Computed values

Q: What does WC give for the (010) surface of TiAg2Cu3Al4 (space group Cm) (6.2 Å film)?
A: The WF is 4.11 eV.

Task: estimate the HSE12s+SOC result for a (010) surface slab of Mo3Ti (approximately 9 Å thick, {110} in cubic notation).
Answer: WF 4.60 eV

Task: estimate the WC result for a NbTiGe(100) slab (space group #129) (t_film = 10.8 Å).
Answer: WF 3.57 eV

Q: What does MVS give for a Ni2H(10-11) slab (space group #164) (t_film = 9.6 Å) (remark: doubtful)?
A: The WF is 4.87 eV.

Q: What does HSE06 hybrid DFT give for a Rh2ScSi2(100) slab (space group #139) (t_film = 3.9 Å) (remark: doubtful)?
A: The WF is 4.66 eV.

Q: What does WC give for a (001) film of CeSbTe (about 9 Å thick, with Se for the outermost Te)?
A: The WF is 4.21 eV.

Q: What does r2SCAN meta-GGA give for a Cu5Pt4Ge(001) slab (space group #2) (t_film = 11.5 Å)?
A: The WF is 4.94 eV.

Task: estimate the r2SCAN meta-GGA result for a Rh4Sc(110) slab (space group #87) (t_film = 4.3 Å).
Answer: WF 4.47 eV

Q: What does r2SCAN+SOC give for an Al3PtHf3Ge2(10-10) slab (space group #189) (t_film = 5.9 Å)?
A: The WF is 3.60 eV.

Task: estimate the WC result for a Ni2PtRu(110) slab (space group #123) (t_film = 9.3 Å).
Answer: WF 4.89 eV

Q: What does DFT-LDA give for a Sc3GeTe2(001) slab (space group #70) (t_film = 12.0 Å)?
A: The WF is 3.91 eV.

Task: estimate the DFT (PBEsol) result for a (100) surface slab of Ni6Sc2Si (thickness t ≈ 8 Å (ordered-cell indices), Co substitution at the outermost Ni sites).
Answer: WF 4.16 eV

Task: estimate the DFT (PBEsol) result for a (001) surface slab of Cu2AuPd2 (approximately 9 Å in thickness, {110}-oriented in the parent tetragonal frame, nickel in place of the outermost palladium).
Answer: WF 4.74 eV

Q: What does HSE06 hybrid DFT give for a MoZrSi(001) slab (space group #62) (t_film = 8.2 Å)?
A: The WF is 4.15 eV.

Q: What does DFT (PBEsol) give for an AuNiBaP(101) slab (space group #129) (t_film = 7.3 Å)?
A: The WF is 3.75 eV.

Task: estimate the r2SCAN meta-GGA result for an Al2GaP2Sb(100) slab (space group #119) (t_film = 6.0 Å).
Answer: WF 5.07 eV

Task: estimate the r2SCAN+D3(BJ)-ATM result for a CuScY(110) slab (space group #107) (t_film = 11.7 Å).
Answer: WF 3.03 eV

Q: What does rev-vdW-DF2 give for a ZnAg2Ca3(101) slab (space group #123) (t_film = 13.8 Å)?
A: The WF is 3.32 eV.

Task: estimate the DFT (PBEsol) result for a ZrCuF6(100) slab (space group #12) (t_film = 8.6 Å).
Answer: WF 7.80 eV

Q: What does optB88-vdW give for a (010) surface slab of Ru2Si (thickness ~8 Å, W replacing the outermost Ru atoms)?
A: The WF is 4.72 eV.

Task: estimate the HSE06 hybrid DFT result for an AgAu4Pd4(100) slab (space group #139) (t_film = 4.2 Å).
Answer: WF 5.09 eV

Q: What does MS-PBEl give for the (100) surface of kullerudite (NiSe2) (t_film = 9.7 Å)?
A: The WF is 4.96 eV.

Task: estimate the DFT (PBEsol) result for a Zn2Rh3Mo(110) slab (space group #123) (t_film = 4.0 Å).
Answer: WF 4.81 eV

Q: What does HSE06 hybrid DFT give for a PtYbGe(001) slab (space group #62) (t_film = 14.9 Å)?
A: The WF is 2.91 eV.

Task: estimate the HISS result for the (100) surface of MgLaRhSi2 (space group I-4m2) (4.1 Å film).
Answer: WF 2.93 eV

Q: What does DFT (PBEsol) give for a (100) surface slab of ScSrP (thickness t ≈ 10 Å (ordered-cell indices), Y substitution at the outermost Sc sites)?
A: The WF is 2.93 eV.

Q: What does HISS give for the (100) surface of Ir8Rh (space group I4/mmm) (16.2 Å film)?
A: The WF is 4.72 eV.

Q: What does DFT (PBEsol) give for an Ir2Zr2La(100) slab (space group #139) (t_film = 6.8 Å)?
A: The WF is 3.73 eV.

Task: estimate the r2SCAN meta-GGA result for an In3PtSc4(110) slab (space group #123) (t_film = 6.8 Å).
Answer: WF 3.92 eV

Task: estimate the HSE06 hybrid DFT result for a (010) surface slab of Pt3CoFe2 (approximately 11 Å in thickness, {110}-oriented in the parent tetragonal frame, ruthenium in place of the outermost iron) (remark: doubtful).
Answer: WF 4.95 eV

Task: estimate the r2SCAN+D3(BJ) result for a ScO(10-10) slab (space group #166) (t_film = 9.5 Å).
Answer: WF 3.21 eV

Task: estimate the r2SCAN+rVV10 result for the (110) surface of Co3Si (space group Cmcm) (14.2 Å film).
Answer: WF 4.43 eV